Relaxed structures from a DFT study of Cd on Al's site at the Sb core of the 90° Shockley partial in AlSb (F-43m)

They can include metastable forms and reference structures, such as a clean host or a free molecule. Learned potentials proposed many of the starting structures, and made any amorphous part.

The defect in the dipole's cell (Al287CdSb288, charge -3), relaxed in r2SCAN:
576
Lattice="21.3824 -21.4636 0.0156 23.9224 21.4636 -0.0279 0 0 17.4789" pbc="T T T"
Sb 22.246 -18.337 0.014
Al 24.742 -17.432 0.018
Sb 24.634 -14.755 0.013
Al 19.595 -13.851 0.012
Al 27.121 -13.813 0.008
Sb 11.953 -11.177 0.014
Sb 19.561 -11.169 0.011
Sb 27.091 -11.151 0.008
Al 22.087 -10.28 0.011
Sb 22.121 -7.603 0.014
Sb 29.622 -7.614 0.01
Al 9.369 -6.666 0.016
Al 17.089 -6.693 0.004
Al 24.645 -6.7 0.011
Al 32.133 -6.736 0.025
Sb 32.181 -4.082 0.032
Sb 9.275 -3.986 0.02
Sb 17.219 -4.016 0.002
Sb 24.762 -4.028 0.016
Al 4.174 -3.118 0.014
Al 19.787 -3.131 0.009
Al 27.287 -3.112 0.003
Sb 20.156 -0.47 0.006
Al 1.249 0.456 0.035
Al 22.685 0.453 -0.002
Sb 23.033 3.119 0.009
Sb 30.676 3.059 0.01
Sb 38.59 3.094 0.006
Sb 15.637 3.262 -0.001
Al 33.297 3.918 0.046
Al 25.579 4.023 0.011
Al 41.099 4.037 -0.017
Al 18.132 4.077 0.01
Sb 33.315 6.64 0.001
Sb 18.207 6.731 0.009
Sb 25.695 6.704 0.008
Al 20.709 7.614 0.005
Al 28.236 7.591 0.013
Al 35.859 7.568 -0.013
Sb 13.214 10.263 -0.014
Sb 20.729 10.281 0.004
Sb 28.267 10.278 0.003
Al 15.719 11.134 0.023
Al 23.233 11.185 -0.003
Al 30.8 11.176 0.008
Sb 23.189 13.86 -0.01
Sb 30.77 13.864 -0.006
Al 18.181 14.684 -0.014
Al 25.699 14.759 -0.011
Sb 25.585 17.435 -0.02
Al 20.541 18.314 -0.018
Al 34.706 -3.276 0.146
Sb 3.797 -0.45 0.101
Al 8.661 0.435 0.065
Sb 15.688 13.789 0.057
Al 15.092 0.674 0.326
Sb 35.152 -0.677 0.579
Al 12.73 0.666 1.409
Sb 37.816 -0.658 1.877
Sb 13.319 -3.89 2.023
Al 13.259 -6.596 2.119
Sb 31.166 -0.543 2.128
Sb 11.939 3.176 2.063
Al 7.066 4.082 2.145
Al 9.476 7.641 2.125
Sb 18.484 -18.324 2.189
Al 20.992 -17.424 2.199
Sb 20.868 -14.749 2.195
Sb 28.366 -14.721 2.175
Al 15.76 -13.868 2.192
Al 23.38 -13.858 2.195
Sb 15.755 -11.168 2.189
Sb 23.337 -11.185 2.194
Sb 30.829 -11.174 2.173
Al 18.292 -10.272 2.199
Al 25.845 -10.281 2.196
Al 33.35 -10.346 2.187
Al 10.692 -10.235 2.205
Sb 33.336 -7.706 2.192
Sb 18.33 -7.585 2.207
Sb 25.867 -7.615 2.196
Sb 10.706 -7.518 2.198
Al 20.874 -6.702 2.202
Al 28.379 -6.73 2.189
Sb 28.457 -4.069 2.189
Sb 5.494 -3.992 2.207
Sb 21 -4.024 2.212
Al 38.237 -3.278 2.168
Al 30.962 -3.179 2.199
Al 15.966 -3.068 2.167
Al 23.544 -3.116 2.2
Al 8.02 -3.038 2.245
Sb 23.854 -0.448 2.209
Al 19.04 0.437 2.229
Al 26.406 0.463 2.173
Al 42.818 0.473 2.166
Sb 4.607 3.118 2.185
Sb 19.3 3.11 2.195
Sb 26.833 3.125 2.197
Al 37.186 3.943 2.172
Al 21.812 4.02 2.199
Al 29.428 3.984 2.193
Al 14.386 4.153 2.155
Sb 21.932 6.697 2.192
Sb 29.506 6.683 2.195
Sb 37.151 6.656 2.169
Sb 14.453 6.794 2.188
Al 16.969 7.605 2.193
Al 24.449 7.607 2.192
Al 32.067 7.553 2.208
Sb 16.978 10.258 2.199
Sb 24.486 10.288 2.185
Sb 32.09 10.269 2.19
Al 19.473 11.161 2.189
Al 27.008 11.191 2.186
Sb 19.431 13.826 2.182
Sb 26.98 13.874 2.179
Al 21.921 14.74 2.177
Al 29.504 14.788 2.182
Sb 21.805 17.412 2.164
Al 24.291 18.327 2.164
Sb 23.955 21.001 2.18
Al 35.827 -6.829 2.283
Sb 16.544 -0.449 2.262
Al 5.112 0.463 2.26
Sb 34.59 3.146 2.257
Sb 35.771 -4.185 2.39
Sb 7.713 -0.363 2.418
Cd 33.692 0.523 2.628
Sb 12.771 -0.403 3.941
Al 38.88 0.434 4.16
Sb 14.503 -7.516 4.343
Al 12.163 -3 4.269
Sb 41.488 -0.457 4.268
Al 30.078 0.417 4.296
Sb 15.553 3.112 4.321
Sb 38.557 3.106 4.332
Al 41.091 4.018 4.338
Al 10.738 4.124 4.273
Sb 10.722 6.778 4.299
Al 20.538 18.339 4.335
Sb 22.254 -18.335 4.384
Al 24.751 -17.433 4.387
Sb 17.063 -14.759 4.372
Sb 24.627 -14.762 4.381
Al 19.59 -13.864 4.379
Al 27.126 -13.864 4.376
Sb 11.958 -11.178 4.386
Sb 19.562 -11.182 4.378
Sb 27.074 -11.2 4.377
Al 22.087 -10.29 4.38
Al 29.579 -10.323 4.364
Al 14.484 -10.228 4.365
Sb 29.567 -7.676 4.375
Sb 22.124 -7.613 4.381
Al 32.088 -6.884 4.377
Al 17.067 -6.658 4.391
Al 24.645 -6.704 4.38
Al 9.452 -6.542 4.389
Sb 32.057 -4.259 4.366
Sb 39.475 -4.097 4.377
Sb 17.161 -3.97 4.404
Sb 24.763 -4.032 4.382
Sb 9.482 -3.808 4.395
Al 4.147 -3.13 4.381
Al 19.753 -3.111 4.397
Al 27.288 -3.129 4.374
Sb 3.786 -0.459 4.382
Sb 27.551 -0.458 4.384
Al 15.272 0.426 4.421
Al 1.258 0.461 4.367
Al 22.677 0.455 4.426
Sb 23.041 3.121 4.386
Sb 30.686 3.067 4.393
Sb 8.243 3.26 4.362
Al 33.321 3.939 4.444
Al 18.06 3.999 4.371
Al 25.585 4.03 4.377
Sb 18.175 6.671 4.373
Sb 25.707 6.715 4.375
Sb 33.316 6.655 4.432
Al 13.217 7.646 4.37
Al 20.681 7.579 4.375
Al 28.248 7.611 4.371
Al 35.868 7.568 4.363
Sb 13.209 10.29 4.376
Sb 20.715 10.251 4.369
Sb 28.293 10.305 4.367
Al 15.731 11.107 4.389
Al 23.219 11.167 4.37
Al 30.83 11.225 4.365
Sb 15.714 13.749 4.415
Sb 23.18 13.843 4.362
Sb 30.838 13.933 4.359
Al 18.181 14.702 4.372
Al 25.687 14.746 4.361
Sb 25.566 17.421 4.351
Sb 20.126 -0.449 4.477
Al 34.482 -3.302 4.589
Al 8.828 0.671 4.702
Sb 33.939 -0.719 5.156
Al 11.186 0.659 5.787
Sb 31.329 -0.682 6.38
Sb 37.91 -0.507 6.416
Sb 11.913 3.172 6.44
Sb 15.766 -11.156 6.546
Sb 30.83 -11.181 6.549
Al 13.255 -6.596 6.549
Sb 13.309 -3.888 6.544
Al 38.207 -3.186 6.539
Al 42.754 0.451 6.47
Al 14.407 4.043 6.519
Al 29.406 4.01 6.549
Sb 14.436 6.709 6.539
Sb 37.188 6.693 6.544
Al 9.482 7.627 6.501
Sb 19.438 13.805 6.544
Sb 26.969 13.854 6.544
Al 21.919 14.749 6.541
Al 29.49 14.759 6.54
Sb 21.801 17.427 6.524
Al 24.29 18.339 6.532
Sb 23.947 21.016 6.514
Sb 18.457 -18.338 6.556
Al 20.973 -17.439 6.566
Sb 20.857 -14.76 6.568
Sb 28.363 -14.716 6.578
Al 23.371 -13.869 6.568
Al 15.789 -13.849 6.558
Sb 23.329 -11.193 6.568
Al 18.304 -10.273 6.562
Al 25.838 -10.291 6.561
Al 33.341 -10.325 6.578
Al 10.694 -10.235 6.571
Sb 33.33 -7.683 6.586
Sb 18.345 -7.591 6.559
Sb 25.856 -7.625 6.568
Sb 10.705 -7.52 6.571
Al 35.847 -6.87 6.614
Al 28.371 -6.758 6.565
Al 20.886 -6.706 6.567
Sb 28.425 -4.1 6.571
Sb 5.468 -4.028 6.556
Sb 21.019 -4.031 6.567
Al 30.942 -3.309 6.553
Al 7.98 -3.063 6.561
Al 23.564 -3.121 6.575
Al 15.922 -3.036 6.612
Sb 23.912 -0.457 6.594
Al 18.823 0.448 6.647
Al 4.898 0.452 6.607
Al 26.438 0.473 6.587
Sb 4.601 3.129 6.562
Sb 19.271 3.105 6.566
Sb 26.827 3.137 6.568
Sb 34.736 3.076 6.643
Al 21.798 4.009 6.566
Al 37.271 3.997 6.558
Al 7.069 4.089 6.575
Sb 21.923 6.69 6.562
Sb 29.497 6.703 6.562
Al 16.949 7.567 6.557
Al 24.444 7.595 6.559
Al 32.043 7.609 6.582
Sb 16.974 10.222 6.565
Sb 24.481 10.276 6.554
Sb 32.08 10.308 6.563
Al 19.469 11.14 6.553
Al 27.004 11.173 6.553
Sb 35.808 -4.234 6.663
Sb 7.383 -0.442 6.658
Sb 16.211 -0.364 6.784
Al 35.453 0.466 6.917
Sb 11.151 -0.429 8.3
Al 11.792 -3.028 8.63
Al 39.087 0.396 8.623
Al 10.749 4.108 8.638
Sb 17.062 -14.756 8.749
Al 27.12 -13.814 8.749
Sb 27.089 -11.153 8.749
Al 14.494 -10.265 8.737
Al 29.602 -10.276 8.734
Sb 14.537 -7.569 8.711
Al 17.092 -6.692 8.748
Sb 39.468 -4.114 8.708
Sb 17.224 -4.015 8.746
Sb 27.754 -0.452 8.704
Sb 41.629 -0.469 8.692
Al 30.36 0.432 8.697
Sb 8.306 3.124 8.728
Sb 30.701 3.102 8.719
Sb 38.573 3.064 8.734
Sb 15.635 3.263 8.74
Al 41.089 4.019 8.726
Sb 18.205 6.733 8.75
Sb 33.322 6.658 8.749
Sb 10.713 6.76 8.685
Al 13.219 7.611 8.724
Al 20.706 7.617 8.745
Al 35.871 7.568 8.733
Sb 13.21 10.26 8.737
Sb 20.727 10.284 8.744
Sb 28.268 10.274 8.744
Al 23.231 11.188 8.737
Sb 23.187 13.863 8.728
Sb 30.768 13.866 8.737
Al 18.181 14.688 8.72
Al 25.697 14.761 8.728
Sb 25.582 17.437 8.718
Al 20.539 18.317 8.712
Sb 22.243 -18.338 8.753
Al 24.74 -17.434 8.758
Sb 24.633 -14.756 8.754
Al 19.589 -13.858 8.755
Sb 11.957 -11.178 8.758
Sb 19.56 -11.173 8.753
Al 22.087 -10.281 8.755
Sb 22.127 -7.601 8.759
Sb 29.62 -7.614 8.751
Al 32.136 -6.751 8.77
Al 9.369 -6.667 8.759
Al 24.654 -6.697 8.759
Sb 32.185 -4.087 8.768
Sb 9.275 -3.987 8.762
Sb 24.783 -4.019 8.765
Al 4.171 -3.117 8.752
Al 19.793 -3.128 8.758
Al 27.318 -3.114 8.765
Sb 3.787 -0.45 8.834
Sb 20.168 -0.467 8.759
Al 8.663 0.435 8.806
Al 1.233 0.453 8.762
Al 22.703 0.452 8.766
Sb 23.036 3.12 8.754
Al 33.312 3.948 8.779
Al 25.582 4.025 8.756
Al 18.13 4.08 8.752
Sb 25.694 6.706 8.75
Al 28.236 7.586 8.754
Al 15.73 11.089 8.751
Al 30.798 11.179 8.754
Sb 15.713 13.73 8.77
Al 34.713 -3.292 8.882
Al 15.088 0.677 9.067
Sb 35.217 -0.682 9.283
Al 12.726 0.667 10.15
Sb 37.837 -0.654 10.732
Sb 13.318 -3.892 10.763
Sb 11.938 3.176 10.804
Sb 18.477 -18.329 10.931
Al 20.986 -17.425 10.938
Sb 20.869 -14.749 10.936
Sb 28.365 -14.719 10.916
Al 15.744 -13.9 10.935
Al 23.382 -13.853 10.936
Sb 15.747 -11.191 10.929
Sb 23.347 -11.177 10.935
Sb 30.825 -11.171 10.917
Al 18.286 -10.283 10.94
Al 25.857 -10.265 10.939
Al 33.34 -10.336 10.936
Al 10.694 -10.239 10.949
Sb 18.332 -7.591 10.948
Sb 25.893 -7.595 10.94
Sb 10.705 -7.521 10.939
Al 20.878 -6.702 10.946
Al 28.409 -6.697 10.938
Al 13.258 -6.598 10.86
Sb 5.491 -3.99 10.946
Sb 28.52 -4.026 10.948
Al 38.237 -3.291 10.916
Al 15.963 -3.068 10.907
Sb 23.94 -0.446 10.946
Al 26.53 0.447 10.927
Al 42.796 0.465 10.892
Sb 4.607 3.119 10.924
Sb 19.299 3.116 10.937
Sb 26.85 3.12 10.932
Al 37.165 3.866 10.918
Al 21.812 4.025 10.94
Al 29.441 3.972 10.948
Al 7.065 4.083 10.885
Al 14.384 4.153 10.896
Sb 37.131 6.6 10.912
Sb 21.929 6.702 10.932
Sb 29.512 6.672 10.932
Sb 14.453 6.793 10.93
Al 9.474 7.643 10.868
Al 16.969 7.603 10.937
Al 24.447 7.61 10.933
Sb 16.979 10.253 10.946
Sb 24.484 10.291 10.925
Sb 32.09 10.268 10.933
Al 19.47 11.166 10.928
Al 27.007 11.19 10.925
Sb 19.426 13.833 10.921
Sb 26.978 13.874 10.918
Al 21.917 14.744 10.914
Al 29.5 14.791 10.922
Sb 21.798 17.415 10.9
Al 24.283 18.329 10.9
Sb 23.939 21.002 10.905
Sb 33.325 -7.693 10.951
Al 35.847 -6.913 10.981
Sb 21.017 -4.021 10.955
Al 31.047 -3.152 10.97
Al 23.568 -3.111 10.951
Al 8.017 -3.037 10.984
Sb 31.341 -0.482 10.971
Sb 16.539 -0.449 11.001
Al 19.032 0.442 10.968
Al 5.106 0.463 10.993
Sb 34.521 3.042 10.998
Al 32.069 7.553 10.959
Sb 35.814 -4.298 11.052
Sb 7.708 -0.363 11.156
Al 33.833 0.43 11.217
Sb 12.767 -0.403 12.68
Al 12.16 -3 13.007
Sb 41.546 -0.454 13.039
Al 38.939 0.402 12.983
Al 10.737 4.126 13.013
Sb 10.723 6.78 13.039
Sb 22.256 -18.331 13.121
Al 24.753 -17.426 13.125
Sb 17.06 -14.77 13.114
Sb 24.636 -14.752 13.12
Al 19.587 -13.866 13.119
Al 27.134 -13.845 13.116
Sb 11.958 -11.195 13.125
Sb 19.565 -11.183 13.118
Sb 27.093 -11.176 13.119
Al 22.091 -10.285 13.12
Al 29.597 -10.281 13.107
Al 14.481 -10.237 13.104
Sb 22.138 -7.607 13.121
Sb 29.609 -7.624 13.123
Sb 14.502 -7.523 13.08
Al 32.12 -6.763 13.134
Al 17.065 -6.661 13.128
Al 24.662 -6.692 13.124
Al 9.449 -6.542 13.127
Sb 39.474 -4.089 13.133
Sb 17.161 -3.972 13.14
Sb 24.802 -4.02 13.126
Sb 9.479 -3.808 13.133
Al 4.142 -3.129 13.119
Al 19.753 -3.11 13.13
Al 27.336 -3.107 13.145
Sb 3.781 -0.457 13.115
Sb 27.701 -0.448 13.142
Al 1.254 0.462 13.095
Al 22.693 0.453 13.138
Sb 15.553 3.112 13.06
Sb 23.048 3.121 13.119
Sb 38.545 3.075 13.088
Sb 8.242 3.261 13.102
Al 18.058 4.005 13.113
Al 25.596 4.025 13.118
Al 41.073 4.006 13.08
Sb 18.173 6.678 13.121
Sb 25.708 6.711 13.11
Al 35.868 7.547 13.108
Al 20.68 7.583 13.115
Al 28.251 7.603 13.111
Al 13.217 7.651 13.11
Sb 13.21 10.295 13.116
Sb 20.712 10.255 13.108
Sb 28.293 10.3 13.104
Al 15.734 11.112 13.136
Al 23.216 11.17 13.11
Al 30.828 11.225 13.106
Sb 23.175 13.846 13.101
Sb 30.835 13.934 13.098
Al 18.179 14.712 13.114
Al 25.683 14.748 13.099
Sb 25.56 17.423 13.088
Al 20.542 18.341 13.08
Sb 32.146 -4.117 13.17
Al 34.637 -3.253 13.205
Sb 35.155 -0.69 13.151
Sb 20.136 -0.449 13.201
Al 15.267 0.426 13.158
Sb 30.677 3.069 13.158
Al 33.295 3.901 13.222
Sb 33.324 6.623 13.163
Sb 15.714 13.752 13.161
Al 30.289 0.383 13.279
Al 8.825 0.671 13.44
Al 11.183 0.659 14.526
Al 42.806 0.458 15.222
Sb 11.913 3.172 15.179
Al 9.484 7.636 15.239
Sb 18.462 -18.335 15.295
Al 20.976 -17.434 15.304
Sb 20.865 -14.754 15.305
Sb 28.366 -14.71 15.315
Al 15.775 -13.865 15.297
Al 23.379 -13.858 15.306
Sb 15.76 -11.168 15.284
Sb 23.343 -11.18 15.306
Sb 30.836 -11.17 15.286
Al 18.298 -10.278 15.299
Al 25.853 -10.267 15.3
Al 33.343 -10.303 15.312
Al 10.693 -10.238 15.305
Sb 33.337 -7.658 15.322
Sb 18.342 -7.596 15.295
Sb 25.889 -7.596 15.309
Sb 10.704 -7.523 15.307
Al 20.883 -6.708 15.301
Al 28.406 -6.694 15.309
Al 13.253 -6.598 15.285
Sb 5.465 -4.027 15.294
Sb 21.016 -4.034 15.297
Sb 28.525 -4.032 15.326
Sb 13.308 -3.889 15.28
Al 7.978 -3.062 15.299
Al 23.561 -3.122 15.301
Al 38.224 -3.149 15.301
Al 15.92 -3.036 15.347
Al 31.023 -3.05 15.339
Sb 23.906 -0.458 15.305
Sb 37.966 -0.475 15.26
Al 4.893 0.453 15.344
Al 26.434 0.463 15.289
Sb 4.601 3.131 15.3
Sb 19.273 3.104 15.302
Sb 26.831 3.131 15.307
Al 37.231 3.949 15.303
Al 14.407 4.043 15.257
Al 21.8 4.008 15.298
Al 29.413 4.01 15.326
Al 7.069 4.093 15.313
Sb 14.438 6.71 15.276
Sb 21.925 6.689 15.298
Sb 29.497 6.703 15.304
Sb 37.175 6.658 15.29
Al 16.946 7.581 15.305
Al 24.446 7.593 15.296
Al 32.047 7.596 15.315
Sb 16.967 10.24 15.322
Sb 24.481 10.275 15.291
Sb 32.082 10.298 15.294
Al 19.468 11.142 15.294
Al 27.004 11.172 15.289
Sb 19.435 13.805 15.286
Sb 26.967 13.854 15.281
Al 21.917 14.749 15.284
Al 29.489 14.76 15.278
Sb 21.802 17.424 15.27
Al 24.291 18.338 15.275
Sb 23.983 21.017 15.263
Al 35.848 -6.823 15.353
Sb 35.814 -4.188 15.389
Sb 31.693 -0.489 15.356
Sb 7.38 -0.441 15.396
Al 18.823 0.447 15.371
Sb 34.7 2.991 15.387
Sb 16.211 -0.365 15.517
Al 35.329 0.328 15.554
Sb 11.151 -0.428 17.039
Al 30.189 0.376 17.343
Sb 14.534 -7.569 17.447
Al 11.792 -3.027 17.367
Sb 41.694 -0.467 17.445
Al 39.193 0.451 17.382
Al 10.75 4.11 17.376
Sb 10.715 6.763 17.421
Sb 17.071 -14.742 17.487
Al 14.491 -10.265 17.472
Al 29.603 -10.273 17.471
Sb 39.472 -4.126 17.454
Sb 27.611 -0.45 17.468
Sb 8.307 3.125 17.466
Al 13.222 7.614 17.458
